r²SCAN predicts that tetragonal BeGe2O7Sr2 (P-42_1m, #113) has a formation energy from the elements of -2.61 eV per atom.

r²SCAN gives monoclinic Ca2K3O6Sb (C2/m, #12) a formation energy from the elements of -2.26 eV per atom.

r²SCAN gives Y2Cu4P5 (I4/mmm) a formation energy from the elements of -0.74 eV per atom.

r²SCAN predicts that monoclinic Na3Pu2S6Sc (C2/m, #12) has a formation energy from the elements of -1.95 eV per atom.

r2SCAN+rVV10 gives tetragonal Ba4Bi4In (P4_2/nmc, #137) a formation energy from the elements of -0.97 eV per atom.

r2SCAN+rVV10 gives WMo3Se2S6 (P-6m2) a formation energy from the elements of -0.90 eV per atom.

r²SCAN predicts that orthorhombic ordered Rb0.5Li0.5PO3 (Fdd2, #43) has a formation energy from the elements of -2.46 eV per atom.

r2SCAN+rVV10 predicts that hexagonal InNbTe2 (P-6m2, #187) has a formation energy from the elements of -0.38 eV per atom.

r²SCAN gives monoclinic Au2Ni4Sn7 (C2/m, #12) a formation energy from the elements of -0.16 eV per atom.

r²SCAN predicts that Mg3Ni2RhIn3 (P-62m) has a formation energy from the elements of -0.21 eV per atom.

r²SCAN predicts that tetragonal AuBaGe2In (I4mm, #107) has a formation energy from the elements of -0.49 eV per atom.

r²SCAN gives tetragonal Ba2BiGe3Mg4 (P-4m2, #115) a formation energy from the elements of -0.55 eV per atom.